## MgZnO2 (space group P4/mmm, #123), superlattice, 1/1 stacking
r2SCAN results
remark: doubtful: two programs disagree under PBEsol
lattice contribution to the c-axis thermal conductivity at 300 K: 19.58 W m-1 K-1

## InBN2 (space group P-4m2, #115), +1.5% isotropic strain within the (110) plane
r2SCAN results
remark: doubtful: two programs disagree under PBEsol
lattice contribution to the c-axis thermal conductivity at 300 K: 17.94 W m-1 K-1

## chalcopyrite CuInSe2 (space group I-42d, #122)
PBEsol results
remark: doubtful
lattice contribution to the c-axis thermal conductivity at 300 K: 7.507 W m-1 K-1
observed: thermal conductivity = 0.086 W/(cm K) (273 K)

## Hg5SeTe4 (space group I-4)
PBEsol results
remark: doubtful
lattice contribution to the c-axis thermal conductivity at 300 K: 1.404 W m-1 K-1
observed: HgTe0.8Se0.2 (alloy, zincblende, F-43m): thermal conductivity = 0.66 W/(m K) (polycrystal, 293 K, lattice part)

## CdHgTe2 (space group P-4m2), 4 + 4 superlattice
r2SCAN results
remark: doubtful
lattice contribution to the c-axis thermal conductivity at 300 K: 1.057 W m-1 K-1

## InGaZnO4 (space group R3m, #160), under uniaxial strain of -1% in the [0001] direction
r2SCAN results
remark: doubtful
lattice contribution to the c-axis thermal conductivity at 300 K: 17.29 W m-1 K-1

## InAl4P5 (space group R3m, #160)
PBEsol results
remark: doubtful
lattice contribution to the c-axis thermal conductivity at 300 K: 12.66 W m-1 K-1

## Al7P3As2Sb2 (space group R3m, #160)
r2SCAN results
remark: doubtful
lattice contribution to the c-axis thermal conductivity at 300 K: 15.04 W m-1 K-1

## HgZn3S4 (space group P3m1, #156)
PBEsol results
remark: doubtful: two programs disagree under PBEsol
lattice contribution to the c-axis thermal conductivity at 300 K: 1.912 W m-1 K-1
orientation-averaged phonon thermal conductivity at 300 K for isotopically pure material: 4.111 W m-1 K-1

## InAlN2 (space group P3m1), at 6 GPa
r2SCAN results
remark: doubtful: two programs disagree under PBEsol
lattice contribution to the c-axis thermal conductivity at 300 K: 84.37 W m-1 K-1

## Cd2Zn5STe6 (space group R3m, #160)
PBEsol results
remark: doubtful
lattice contribution to the c-axis thermal conductivity at 300 K: 1.708 W m-1 K-1

## wurtzite GaSb (space group P63mc)
PBEsol results
remark: doubtful
lattice contribution to the c-axis thermal conductivity at 300 K: 23.64 W m-1 K-1
observed: GaSb (zincblende, F-43m): thermal conductivity = 0.33 W/(cm K)

## CdHg3Zn2Se6 (space group P3m1)
r2SCAN results
remark: doubtful
lattice contribution to the c-axis thermal conductivity at 300 K: 0.426 W m-1 K-1

## InGaAs2 (space group P3m1, #156)
r2SCAN results
remark: doubtful
lattice contribution to the c-axis thermal conductivity at 300 K: 10.73 W m-1 K-1
observed: In0.5Ga0.5As (alloy, F-43m): thermal conductivity = 0.05 W/(cm K) (polycrystal, lattice part, minimum of the alloy series)

## CuInS2 (space group P3m1, #156)
r2SCAN results
remark: doubtful
lattice contribution to the c-axis thermal conductivity at 300 K: 2.527 W m-1 K-1
observed: CuInS2 (chalcopyrite, I-42d): thermal conductivity = 0.037 W/(cm K)

## Zn5S2Se2Te (space group R3m)
r2SCAN results
remark: doubtful
lattice contribution to the c-axis thermal conductivity at 300 K: 6.654 W m-1 K-1

## Ga5P4Sb (space group R3m, #160)
PBEsol results
remark: doubtful
lattice contribution to the c-axis thermal conductivity at 300 K: 11.49 W m-1 K-1

## MgAg2GeS4 (space group P-42m, #111)
PBEsol results
remark: doubtful
lattice contribution to the c-axis thermal conductivity at 300 K: 1.043 W m-1 K-1

## Al2SSe2 (space group I41md)
r2SCAN results
remark: doubtful
lattice contribution to the c-axis thermal conductivity at 300 K: 4.716 W m-1 K-1

## Cd5S4Te (space group R3m, #160)
r2SCAN results
remark: doubtful
lattice contribution to the c-axis thermal conductivity at 300 K: 2.657 W m-1 K-1

## HfGe2Si3N8 (space group R-3m)
PBEsol results
remark: doubtful: two programs disagree under PBEsol
lattice contribution to the c-axis thermal conductivity at 300 K: 14.22 W m-1 K-1
orientation-averaged phonon thermal conductivity at 300 K for isotopically pure material: 13.06 W m-1 K-1

## GaAl2BN4 (space group I-42m)
r2SCAN results
remark: doubtful: two programs disagree under PBEsol
lattice contribution to the c-axis thermal conductivity at 300 K: 68.26 W m-1 K-1

## MgCdZn2O4 (space group R3m, #160)
r2SCAN results
remark: doubtful
lattice contribution to the c-axis thermal conductivity at 300 K: 6.228 W m-1 K-1

## Mg2CdO3 (space group I4/mmm)
PBEsol results
remark: doubtful
lattice contribution to the c-axis thermal conductivity at 300 K: 3.589 W m-1 K-1

## SnGe2 (space group I41/amd, #141)
PBEsol results
remark: doubtful; metallic, and in good metals electrons carry most of the heat; the lattice part leaves out scattering by electrons, so may be too high
lattice contribution to the c-axis thermal conductivity at 300 K: 19.36 W m-1 K-1

## Mg2Cd4ZnTe7 (space group R3m)
r2SCAN results
remark: doubtful
lattice contribution to the c-axis thermal conductivity at 300 K: 3.777 W m-1 K-1

## KBaSeCl (space group P4/mmm, #123)
r2SCAN results
remark: doubtful: two programs disagree under PBEsol
lattice contribution to the c-axis thermal conductivity at 300 K: 3.121 W m-1 K-1

## GaAl2N3 (space group I4/mmm, #139)
r2SCAN results
remark: doubtful
lattice contribution to the c-axis thermal conductivity at 300 K: 21.47 W m-1 K-1

## NaLiCo2O4 (space group R-3m), 1 + 1 superlattice
PBEsol results
remark: doubtful: two programs disagree under PBEsol
lattice contribution to the c-axis thermal conductivity at 300 K: 5.427 W m-1 K-1

## Ga2AlAs3 (space group P3m1, #156), under 1 GPa
r2SCAN results
remark: doubtful: two programs disagree under PBEsol
lattice contribution to the c-axis thermal conductivity at 300 K: 33.14 W m-1 K-1

## MgHg3S4 (space group I-42m, #121)
PBEsol results
remark: doubtful
lattice contribution to the c-axis thermal conductivity at 300 K: 1.000 W m-1 K-1

## NaBaAs (space group P4/nmm, #129)
r2SCAN results
remark: doubtful: two programs disagree under PBEsol
lattice contribution to the c-axis thermal conductivity at 300 K: 1.537 W m-1 K-1